Computed values

free-standing (110) film of 7 cation layers cut from zinc blende (F-43m) AlN, indexed on a 4.4 × 4.4 × 4.4 Å cell, bare / r2SCAN+rVV10 (remark: not checked against measurements) / distance between cation planes 1 and 2, counting inward from the surface (average of top and bottom faces): 1.304 angstrom / distance between cation planes 2 and 3, counting inward from the surface (average of top and bottom faces): 1.601 angstrom / distance between cation planes 3 and 4, counting inward from the surface (average of top and bottom faces): 1.532 angstrom
amorphous Al2O3 network, reaction Al-O + H2S → Al-SH + H-O of one molecule with one Al-O bond, at one 1.88 Å bond picked for a low transition state and for a low product, with the attacked Al bonded to 5 O, and the leaving O to 3 Al at angles of 94° and 131° to the bond / PBE0-D3(BJ) on r2SCAN+rVV10 geometries (remark: the same calculation in r2SCAN+rVV10 missed its lab check on reaction energies; a learned potential made the glass; other bonds change too; the search is unsure in glasses with a metal; the attacked bond doesn't fully break) / overall reaction energy from the free gas molecule and guest-free glass to the product (negative if downhill): -0.20 eV
formation of NH2* and CH* from CHNH2* on the Mo/N-terminated (001) facet of β-phase Mo2N / harmonic transition-state theory on r2SCAN+rVV10//rev-vdW-DF2 (remark: the same calculation in rev-vdW-DF2 missed its lab check on barriers) / log10(k_1/s⁻¹), forward step, T = 200 °C: 8.3 / log10(k_1/s⁻¹), forward step, T = 300 °C: 9.2 / log10(k_1/s⁻¹), forward step, T = 400 °C: 9.9 / log10 k_b (s⁻¹ per site, unit coverages) at 300 °C: -2.7
wurtzite GaN (space group P63mc), O on N's site, charge +1, no free-carrier scattering, averaged over directions / r2SCAN + T-matrix and Boltzmann transport (remark: this method missed its lab check on dopants that give free carriers; the defect's scattering is probably a little low) / defect concentration n_d that lowers κ_L by 10% at 300 K: 4.5e+19 cm⁻³ / defect concentration n_d that lowers κ_L by 50% at 300 K: 9e+20 cm⁻³
gas-phase reaction AlHF2 → AlHF + F / PBE0-D3(BJ) (remark: not checked against measurements) / enthalpy change for the reaction at 298 K: 631.4 kJ mol⁻¹ / reaction entropy at 298 K and 1 bar: 140 J/(mol K)
an isolated pair of neutral Cu and Sr atoms, lowest electronic state found, relative to the separate atoms / scalar-relativistic CCSD(T) (remark: not checked against measurements) / two-body interaction energy at 0.8 Å separation: 312.2 eV / two-body interaction energy at 0.9 Å separation: 185.2 eV / two-body interaction energy at 1 Å separation: 114.5 eV / two-body interaction energy at 1.5 Å separation: 12.81 eV / two-body interaction energy at 1.6 Å separation: 8.354 eV / two-body interaction energy at 1.8 Å separation: 3.456 eV
aqueous cleavage of the Si-Si bond of SiH2(OH)-SiH2BH3⁻ (a cluster model of boron-doped silicon) by OH⁻, 3 further explicit waters, etchant at 1 mol/L, associative path / PBE0-D3(BJ)/SMD//B3LYP-D4 (remark: this method missed its lab check; continuum solvation is poor at so high a charge) / relative Gibbs energy of the post-reaction complex (25 °C, separated reactants as zero): -88.9 kJ mol⁻¹
CH3NCH2 adsorbed on the Si-terminated HfSi(210) surface (b < c < a) / r2SCAN+rVV10//rev-vdW-DF2 (remark: the same calculation in rev-vdW-DF2 missed its lab check on binding energies) / adsorption free energy in the harmonic approximation at 200 °C and 10 Pa: -0.43 eV / adsorption free energy in the harmonic approximation at 300 °C and 10 Pa: -0.15 eV / adsorption free energy in the harmonic approximation at 400 °C and 10 Pa: 0.12 eV
bare Cu2O(111), Hf atom (in Cl3Hf; bonded to 3 Cl, and to 2 O of the surface) of the adsorbed product of the step HfCl4 → HfCl3* + Cl*, coverage 0.81 per nm² / r2SCAN on r2SCAN+rVV10 geometries (remark: another termination may be more stable; the surface is metastable, as it has a lower form; the product may have lower forms; less sure, as electrons probably drifted into a level that the hole pulls down) / net Bader charge of the core-ionized hafnium atom, core-hole charge included: 2.42 e / screening electrons gained by the adsorbate with the core hole (Bader count, which overstates charge transfer): 0.64
clean Si(001)-2×1, band of the bend of SiH bonded to three Si (2 modes per cell) at the reacting site after the step SiH4(g) → SiH3* + H* (at neighbouring atoms of two dimers in one row (bare Si and bare Ge)), 2.4 nm² cell / GGA-PBEsol (remark: the product may have lower forms) / intensity-weighted ⟨ν̃_harm⟩: 587 cm^-1
O-vacancy defect in a-In-Ga-Zn-O of metal composition In:Ga:Zn = 1:3:2 (atomic), mean over samples / HSE06 (relaxed in HSE06) (remark: a learned potential made the glass; not checked against measurements) / migration energy for long-range transport measured from the global-minimum site, charge state +2: 1.62 eV
*CH2C(CH)O → *CH2CCH + *O on NiSi2(111) (Si-terminated) / rev-vdW-DF2 (remark: not checked against measurements) / ΔE of reaction with adsorbates at infinite separation: 0.43 eV
InGaZnO4 quenched into the amorphous state at 3 K ps⁻¹, Zn atom (neighbours O at 1.94, 1.96 and 2.07 Å; H at 1.62 Å; nearest metal Zn at 2.67 Å; 1.62 Å from the defect) at interstitial H (charge -1; as H on metal; nearest metals Zn at 1.6 Å, Zn at 1.7 Å, Ga at 2.7 Å, In at 2.9 Å and In at 3.3 Å) / HSE06 on r2SCAN geometries (remark: such values missed their lab check; a learned potential made the glass; usually not the lowest form at this charge) / ⁶⁷Zn quadrupolar coupling constant C_Q: 27.3 MHz / electric field gradient asymmetry parameter: 0.84
the gas-phase reaction SiCl3(NEtMe) → SiHCl3 + MeN=CHMe / ωB97M(2)//PBE0-D3(BJ) (remark: not checked against measurements) / enthalpy of activation at 298 K (one step): 290.0 kJ mol⁻¹
(10-10) surface of fluorinated wurtzite-type ZnO, 11.9 F atoms/nm², reaction Zn(CH3COO)* + F* + CH3COOH(g) → Zn(CH3COO)2* + HF(g) at a top Zn atom (originally bonded to 4 F and 1 O), 1.34 nm² cell / RPBE//r2SCAN+rVV10 (remark: not checked against measurements; the surface is metastable, as it has a lower form) / reaction energy ΔE for taking up the ligand: -0.29 eV
RhAl (space group Pm-3m), randomly placed interstitial C atoms, 2.8 per 100 lattice sites / r2SCAN on PBEsol geometries (remark: a cell changed shape, which a film might not allow) / approximate relative contribution of rhodium to the PDOS at E_F: 95 % / approximate relative contribution of aluminum to the PDOS at E_F: 4 % / approximate relative contribution of carbon to the PDOS at E_F: 1 %
TiO2:In,Mo (α-PbO2 type, 2 In_Ti + 1 Mo_Ti per 8 f.u.), lowest arrangement found, stress-free, space group P1 / r2SCAN+rVV10 (remark: not checked against measurements; the α-PbO2-type cell's phonons weren't tested) / avg. bond distance for Ti: 1.926 angstrom / ECN of Ti: 5.2 / avg. bond distance for Mo: 1.875 angstrom / ECN of Mo: 5.2 / avg. bond distance for In: 2.153 angstrom / ECN of In: 5.8
lone O adatom on the bare (001) facet of tetragonal W2N (isotypic with β-Mo2N) / transition-state theory on rev-vdW-DF2 (remark: the same calculation in r2SCAN+rVV10 missed its lab check on barriers; the surface is metastable, as it has a lower form) / adatom hop rate per path along the second-easiest diffusion direction at 25 °C: 67 s⁻¹ / adatom hop rate per path along the second-easiest diffusion direction at 100 °C: 10000 s⁻¹ / adatom hop rate per path along the second-easiest diffusion direction at 250 °C: 3.1e+06 s⁻¹ / adatom hop rate per path along the second-easiest diffusion direction at 400 °C: 7.3e+07 s⁻¹
CH2CCCCH2 adsorbed on Ru/Si-terminated CsCl-type RuSi(110) / RPBE//rev-vdW-DF2 (remark: the same calculation in rev-vdW-DF2 missed its lab check) / ΔE_ads (negative for stable adsorption): -0.91 eV / formation energy referenced to gas-phase CH4 and H2: 8.50 eV
gas-phase reaction Fe(thd)3 → Fe(thd)2 + thd, thd: 2,2,6,6-tetramethyl-3,5-heptanedionato / a collision-limit estimate on PBE0-D3(BJ) (remark: not checked against measurements; a ground state's spin is unsure) / log10 k_∞ (s⁻¹), upper bound, 200 °C: -4.1 / log10 k_∞ (s⁻¹), upper bound, 300 °C: 0.5 / log10 k_∞ (s⁻¹), upper bound, 400 °C: 3.7
model 3 of the SiO2/Si(001) interface, Si dangling bond (backed by three Si, a centre of the Pb family) with added Cl (charge 0; 0.2 Å into the Si from the interface; nearest its centre are Si at 1.0 Å, Cl at 1.0 Å and Si at 2.7 Å) in a stack / PBEsol on HSE06 geometries (remark: atoms' shifts narrowly missed their lab check; one small model of the interface) / initial-state Si 2p binding energy shift due to the defect, for a single atom 4.7 Å from the defect centre: 0.03 eV
thermal ALD of Ru on Ru(0001) from Ru(EtCp)(dmpd), then O2, then H2, doses: 10 Pa for 2 s then 100 Pa for 10 s then 100 Pa for 10 s, with 5 s purges, dmpd: 2,4-dimethylpentadienyl / a mean-field microkinetic model on r2SCAN+rVV10//rev-vdW-DF2 (worse than guessing on published processes) (remark: this model missed its lab check; the model has no sink for the precursor's carbon, so any that stays limits growth; self-limited growth) / net growth per cycle (GPC) of Ru at 300 °C: 1.4 atoms/nm² / net growth per cycle (GPC) of Ru at 400 °C: 1.3 atoms/nm²
Ge, substitutional Er atom, with chemical potentials relative to the elements of 0 eV for Er and 0 eV for Ge / r2SCAN with HSE06 band edges (remark: an unsure finite-size correction; the guest's 4f shell is frozen; not checked against measurements) / formation energy in the -1 charge state with the Fermi level at the valence band maximum: 1.67 eV / formation energy in the -2 charge state with the Fermi level at the valence band maximum: 2.81 eV / midgap formation energy: 1.29 eV
LiRuGa2 (space group Fm-3m), r2SCAN structure / r2SCAN + Boltzmann transport with a constant mean free path (remark: not checked against measurements) / transverse Lorentz-force magnetoresistance Δρ/ρ (mean over three axes, B × MFP = 100 T nm): 0.41 % / transverse Lorentz-force magnetoresistance Δρ/ρ (mean over three axes, B × MFP = 1000 T nm): 16 % / relative resistivity change from orbital motion in a longitudinal magnetic field, averaged over three axes at Bℓ = 100 T nm: 0.21 % / relative resistivity change from orbital motion in a longitudinal magnetic field, averaged over three axes at Bℓ = 1000 T nm: 7.5 %
α-cristobalite SiO2(101) with 4.9 single silanols per nm², reaction O-H* + SiH2I2 → O-SiH2I* + HI (first ligand exchange), 1.63 nm² cell / transition-state theory on ωB97M-V//r2SCAN+rVV10 (remark: r2SCAN+rVV10 missed its lab check on barriers) / log10 r (r in s⁻¹ per free site), from the gas phase at 1 Torr and 100 °C: -4.0 / log10 r (r in s⁻¹ per free site), from the gas phase at 1 Torr and 200 °C: -3.2 / log10 r (r in s⁻¹ per free site), from the gas phase at 1 Torr and 300 °C: -2.7 / log10 r (r in s⁻¹ per free site), from the gas phase at 1 Torr and 400 °C: -2.3 / log10 k (s⁻¹) for barrier crossing from the adsorbed state, 100 °C: 1.7 / log10 k (s⁻¹) for barrier crossing from the adsorbed state, 200 °C: 3.8
gaseous HfH2Cl, name: chlorodihydridohafnium / ωB97M-V without VV10//ωB97X-D3(BJ) / permanent dipole moment (PDM): 0.50 D
elementary step CH3CO* → CH3C* + O* at the Co/Si-terminated (110) surface of CoSi2 / rev-vdW-DF2 / d_TS(C-O), breaking bond: 1.73 angstrom / absolute value of the transition-state imaginary frequency, frozen slab: 318 cm^-1 / transition-state net Bader charge of the adsorbate: -1.82 e / ZPE correction to the forward barrier: -0.06 eV
beta-Si3N4, substitutional Zn on the Si site, charge -2, no free-carrier scattering, 1e20 defects/cm³, averaged over directions / r2SCAN + T-matrix and Boltzmann transport (remark: this method missed its lab check on dopants that give free carriers; may not be converged in the phonon mesh; this method makes the pure crystal's conductivity far too high) / phonon thermal conductivity at 300 K with the defect's mass mismatch but unchanged force constants: 134 W/(m K)
a-Si:H (10% H, H12Si108 cell), reaction Si-Si + HF → Si-F + H-Si of one molecule with one Si-Si bond, at one 2.43 Å bond picked for a low product, with the attacked Si bonded to 4 Si, and the leaving Si to 4 Si at angles of 62°, 91° and 119° to the bond, at the transition state / r2SCAN+rVV10 (remark: a learned potential made the glass; other bonds change too; the highest of 2 saddles) / net Bader charge of the silicon atom under attack: 0.03 e / Bader charge on the leaving Si atom: -0.16 e / Bader charge of the fluorine from the molecule: -0.78 e / Bader effective charge of the H atom that undergoes transfer: 0.16 e
Al2O3 film on the In-terminated InP(001) substrate, In atom (bonded to 2 O at 2.07 to 2.10 Å and 2 P at 2.52 to 2.54 Å; 0.7 Å into the InP from the interface) in a stack / HSE06 ΔSCF (remark: atoms' shifts narrowly missed their lab check; one small model of the interface) / core-level shift (CLS) of In 3d from its mean binding energy at interior sites of the InP: 0.11 eV
HCOOH* → HCO* + OH* on Rh(111) precovered with 6.0 Cl atoms/nm², 1.01 nm² cell / rev-vdW-DF2 (remark: the barrier may be too high, as the path starts above the reactants' lowest state) / d_TS(C-O), breaking bond: 2.10 angstrom / absolute value of the transition-state imaginary frequency, frozen slab: 188 cm^-1 / transition-state net Bader charge of the adsorbate: -0.50 e / ZPE correction to the forward barrier: -0.08 eV
NO on N-terminated ε-TaN(10-11) / r2SCAN+rVV10//rev-vdW-DF2 (remark: the same calculation in rev-vdW-DF2 missed its lab check on binding energies) / adsorption free energy in the harmonic approximation at 200 °C and 10 Pa: -3.38 eV / adsorption free energy in the harmonic approximation at 300 °C and 10 Pa: -3.12 eV / adsorption free energy in the harmonic approximation at 400 °C and 10 Pa: -2.86 eV